Formula & Space group & System & Method & Calculated bandgap [eV] \\
\hline
ScInW2O8 & P-3m1 & under 6 GPa & TASK & 3.00 \\